Computed values

formula & symmetry & system & method & remark & result \\
\hline
W & Im-3m & Au substituting for W at a ⟨100⟩ edge dislocation, ⟨100⟩(011) slip system, dislocation line along ⟨011⟩, one defect every 8.9 Å along the dislocation & r2SCAN on PBEsol geometries & this method missed its lab check & E_b to the dislocation, positive if attractive 2.00 eV \\
bare rutile TiO2(110) & - & ordered monolayer of the carboxylic acid C12H24O3 (R-COOH → RCOO* + H*, R = 11-hydroxyundecyl, H* on a surface anion), 5.23 molecules per nm², 2 per cell & r2SCAN+rVV10 on rev-vdW-DF2 geometries & this kind of calculation missed its lab check; sensitive to the slab's thickness; such changes were mostly too negative; not every molecule is bonded to the surface; protons moved, so the layer isn't quite the equation's product & work function shift ΔΦ on coating (vacuum-level step, excluding band bending) -2.56 eV \\
m-HfO2 (-101) slab in vacuum (P21/c, 8 cation layers) & - & with 5 adsorbed H2O per face in a 35 Å² surface unit cell & r2SCAN+rVV10 & not checked against measurements & mean Bader charge of surface H2O species with no bonded cation neighbors 0.00 e; mean cation–H2O bond distance for 1-fold coordinated H2O at the surface 2.26 Å; average Bader charge on surface H2O species coordinated to 1 metal atom 0.00 e \\
Al(CH3CH(CH2)CH3)(Cp)(ads) → Al(CH3CH(CH2)CH3)(ads) + Cp(ads) on NiAl(100) (Al termination) & - & - & harmonic transition-state theory on optB88-vdW//rev-vdW-DF2 & the same calculation in rev-vdW-DF2 missed its lab check on barriers; no saddle, as the path falls straight to the products & log₁₀(k_−1/s⁻¹), reverse step, per site with θ = 1 for each reacting adsorbate, T = 300 °C 1.4 \\